First-principles data

r²SCAN+SOC run on hexagonal scandium germanide Sc5Ge3 in P63/mcm, +3% (0001) biaxial strain (remark: doubtful: the average over energy may be far from the value at the Fermi level itself, and can even change the other way) finished: density of states within about 0.4 eV of the Fermi level = 0.651 states/eV per atom
rVV10 run on triclinic C12H12Cl4AuN2 in P-1 (remark: doubtful: a missing or small moment may come from starting with too little spin, or none) finished: density of states within about 0.4 eV of the Fermi level = 0.113 states/eV per atom
rev-vdW-DF2 run on rhombohedral Sb3AsS3 in R-3m finished: density of states within about 0.4 eV of the Fermi level = 0.118 states/eV per atom
WC run on tetragonal neptunium nickel silicide NpNi2Si2 in I4/mmm finished: density of states within about 0.4 eV of the Fermi level = 1.646 states/eV per atom, largest spin moment on one atom = 3.244 μB
GAM run on cubic manganese carbide Mn23C6 in Fm-3m (remark: doubtful) finished: density of states within about 0.4 eV of the Fermi level = 0.912 states/eV per atom, spin polarisation near the Fermi level = 5.07 %, largest spin moment on one atom = 2.995 μB
r2SCAN run on Nb4CoPtAl6 in P-3m1, -2.4% biaxial strain in the (0001) plane, other dimensions held finished: density of states within about 0.4 eV of the Fermi level = 0.527 states/eV per atom, energy relative to the unstrained cell = 24.31 meV/atom, mean in-plane stress, positive in tension = -11.11 GPa
r²SCAN-L run on Ba2Mg6Si2Ge in Imm2 finished: density of states within about 0.4 eV of the Fermi level = 0.374 states/eV per atom
r2SCAN run on orthorhombic Mn-Ag-Ga compound Mn2Ag5Ga in Pbam (remark: not the ground state) finished: density of states within about 0.4 eV of the Fermi level = 0.391 states/eV per atom, spin polarisation near the Fermi level = -30.32 %, largest spin moment on one atom = 4.312 μB
r2SCAN run on orthorhombic scandium titanium niobium silicide ScTiNb2Si2 in Ima2 finished: density of states within about 0.4 eV of the Fermi level = 0.672 states/eV per atom
PBEsol run on rhombohedral lanthanum tantalum oxide La6TaO12 in R-3 finished: density of states within about 0.4 eV of the Fermi level = 0.837 states/eV per atom
SOGGA run on Pt4Rh2NiAl7 in C2/m finished: density of states within about 0.4 eV of the Fermi level = 0.415 states/eV per atom
r2SCAN run on ZrAuSn in Pnma finished: density of states within about 0.4 eV of the Fermi level = 0.423 states/eV per atom
LDA run on trigonal Hf5S2Se6Te2 in P3m1 finished: density of states within about 0.4 eV of the Fermi level = 0.212 states/eV per atom
r2SCAN run on tetragonal Y-Mn-Pt compound Y2MnPt9 in I4/mmm (remark: not the ground state) finished: density of states within about 0.4 eV of the Fermi level = 0.716 states/eV per atom, spin polarisation near the Fermi level = 5.82 %, largest spin moment on one atom = 4.303 μB
HSE06 run on orthorhombic lead ruthenium oxide PbRuO3 in Pnma finished: density of states within about 0.4 eV of the Fermi level = 0.178 states/eV per atom, spin polarisation near the Fermi level = -93.37 %, largest spin moment on one atom = 1.225 μB
LDA run on cubic Fe-Ir compound FeIr3 in Pm-3m finished: density of states within about 0.4 eV of the Fermi level = 1.114 states/eV per atom, largest spin moment on one atom = 2.128 μB
r2SCAN run on monoclinic Pt-Cu compound Pt5Cu7 in Cm, +3% (001) biaxial strain finished: density of states within about 0.4 eV of the Fermi level = 0.601 states/eV per atom, energy relative to the unstrained cell = 9.111 meV/atom, mean in-plane stress, positive in tension = 3.451 GPa
MS1 run on tetragonal iridium tin germanide Ir6SnGe in P4/nbm finished: density of states within about 0.4 eV of the Fermi level = 0.646 states/eV per atom
LDA run on hexagonal yttrium nickel boride YNi4B in P6/mmm, external pressure of 2.5 GPa finished: density of states within about 0.4 eV of the Fermi level = 0.567 states/eV per atom
HSE06 run on Nb2WSi3C6 in P3m1, -1% uniaxial strain along [1-100] finished: density of states within about 0.4 eV of the Fermi level = 0.204 states/eV per atom
HSE06 run on trigonal W2MoSiC4 in P3m1, P3m1-type order, 40% pairs of dissimilar atoms finished: density of states within about 0.4 eV of the Fermi level = 0.453 states/eV per atom
LAK run on trigonal Mo4TiSe8Te2 in P3m1 finished: density of states within about 0.4 eV of the Fermi level = 0.454 states/eV per atom
optB88-vdW run on hexagonal scandium tin nitride Sc3SnN2 in P63/mmc finished: density of states within about 0.4 eV of the Fermi level = 0.261 states/eV per atom
LDA run on FeCo3 in P4/mmm, on the lattice of FeRu3 finished: density of states within about 0.4 eV of the Fermi level = 1.748 states/eV per atom, spin polarisation near the Fermi level = -29.34 %, largest spin moment on one atom = 2.722 μB, magnetocrystalline anisotropy (positive for an easy axis) = -0.070 meV/atom, magnetocrystalline anisotropy per volume (positive for an easy axis) = -0.909 MJ/m³, orbital moment of the most magnetic element = 0.085 μB
rVV10 run on C6H10Te6 in C2, at 6 GPa finished: density of states within about 0.4 eV of the Fermi level = 0.187 states/eV per atom
r2SCAN run on triclinic In3Ga3N3PAs2 in P1, external pressure of 3 GPa finished: density of states within about 0.4 eV of the Fermi level = 0.137 states/eV per atom
MS2 run on trigonal molybdenum tin selenide MoSn3Se8 in P3m1 (remark: doubtful: the average over energy may be far from the value at the Fermi level itself, and can even change the other way) finished: density of states within about 0.4 eV of the Fermi level = 0.266 states/eV per atom
r2SCAN run on orthorhombic calcium titanium oxide CaTi2O4 in Cmcm, sheared by +3% between the [100] and [001] axes finished: density of states within about 0.4 eV of the Fermi level = 0.426 states/eV per atom, energy relative to the unstrained cell = 3.070 meV/atom, shear stress = 3.029 GPa
LDA run on Ca2CoO3 in Immm, on the lattice of Ca2MnO3 finished: density of states within about 0.4 eV of the Fermi level = 0.695 states/eV per atom, largest spin moment on one atom = 2.408 μB
GAM run on orthorhombic Nb-Mo compound Nb3Mo13 in Amm2, external pressure of 20 GPa finished: density of states within about 0.4 eV of the Fermi level = 0.521 states/eV per atom
N12 run on hexagonal tantalum tungsten selenide TaW3Se8 in P-6m2 finished: density of states within about 0.4 eV of the Fermi level = 0.220 states/eV per atom
r2SCAN run on orthorhombic iridium aluminum oxide IrAlO4 in Cmmm finished: density of states within about 0.4 eV of the Fermi level = 0.431 states/eV per atom, energy relative to the I41md order = 54.74 meV/atom